Simulation summary

Within r2SCAN meta-GGA, tetragonal SrRhPF in P4/nmm is found to have an enthalpy of formation of -2.3 eV atom⁻¹. triclinic TlAuH2Cl8 in P-1 was studied in r²SCAN+rVV10, where its enthalpy of formation equals -0.7 eV atom⁻¹.